Computed values

compound, symmetry, theory, remark, result
PbMg2CdZn2Se6, Cm, PET-OMat-S (machine-learned potential), -, arithmetic mean of the Voigt and Reuss shear moduli 14.23 GPa; Young's modulus (Voigt–Reuss–Hill average) 37.77 GPa; highest zone-center phonon frequency of the computed cell 294.4 cm-1; VRH Poisson's ratio 0.327; polycrystalline P-wave velocity 3.349 km s⁻¹; polycrystalline shear wave velocity 1.698 km s⁻¹
AgRu7, #123, GFN1-xTB (tight binding), -, arithmetic mean of the Voigt and Reuss shear moduli 90.14 GPa; Young's modulus (Voigt–Reuss–Hill average) 230.5 GPa; elastic stiffness c11 351.9 GPa; elastic stiffness c12 67.58 GPa; elastic stiffness c13 117.1 GPa; elastic stiffness c33 258.6 GPa
Sr3VO4, #13, PBEsol, -, arithmetic mean of the Voigt and Reuss shear moduli 65.20 GPa; Young's modulus (Voigt–Reuss–Hill average) 162.6 GPa; max. atomic spin moment ms 2.177 Bohr magnetons; VRH Poisson's ratio 0.247; polycrystalline P-wave velocity 5.994 km s⁻¹
InGa2Al3Sb6, #156, PET-OMat-S (machine-learned potential), -, arithmetic mean of the Voigt and Reuss shear moduli 24.59 GPa; Young's modulus (Voigt–Reuss–Hill average) 61.95 GPa; elastic stiffness c11 77.18 GPa; elastic stiffness c12 28.98 GPa; elastic stiffness c13 20.54 GPa; elastic stiffness c33 92.65 GPa
ZrNbAl4, #191, SevenNet-0 (machine-learned potential), doubtful: the cell is unstable against strain in DFT, arithmetic mean of the Voigt and Reuss shear moduli 34.08 GPa; Young's modulus (Voigt–Reuss–Hill average) 92.99 GPa; elastic stiffness c11 175.6 GPa; elastic stiffness c12 104.0 GPa; elastic stiffness c13 90.61 GPa; elastic stiffness c33 127.6 GPa
KNa2Au3SbAs, #160, SG4, -, arithmetic mean of the Voigt and Reuss shear moduli 15.83 GPa; Young's modulus (Voigt–Reuss–Hill average) 40.75 GPa; highest zone-center phonon frequency of the computed cell 225.5 cm-1; ΔE_mix vs. R-3m KNa2Au3As2 and R-3m KNa2Au3Sb2 3.878 meV atom⁻¹; VRH Poisson's ratio 0.287; polycrystalline P-wave velocity 2.676 km s⁻¹
RbMgBi, #129, PET-OMat-S (machine-learned potential), -, arithmetic mean of the Voigt and Reuss shear moduli 11.57 GPa; Young's modulus (Voigt–Reuss–Hill average) 28.44 GPa; elastic stiffness c11 40.79 GPa; elastic stiffness c12 7.69 GPa; elastic stiffness c13 10.21 GPa; elastic stiffness c33 23.61 GPa
GaClBrI, #11, PET-MAD-S 1.6+D3(BJ) (machine-learned potential), -, arithmetic mean of the Voigt and Reuss shear moduli 3.96 GPa; Young's modulus (Voigt–Reuss–Hill average) 10.05 GPa; VRH Poisson's ratio 0.269
Zn4SSe2Te, #121, PET-MAD-S 1.6+D3(BJ) (machine-learned potential), -, arithmetic mean of the Voigt and Reuss shear moduli 29.42 GPa; Young's modulus (Voigt–Reuss–Hill average) 76.19 GPa; elastic stiffness c11 86.46 GPa; elastic stiffness c12 49.20 GPa; elastic stiffness c13 49.74 GPa; elastic stiffness c33 86.51 GPa
YAgAs, #194, MACE-MPA-0 (machine-learned potential), -, arithmetic mean of the Voigt and Reuss shear moduli 20.93 GPa; Young's modulus (Voigt–Reuss–Hill average) 57.85 GPa; VRH Poisson's ratio 0.382; polycrystalline P-wave velocity 3.961 km s⁻¹; polycrystalline shear wave velocity 1.732 km s⁻¹; elastic Debye temperature θD 209.3 K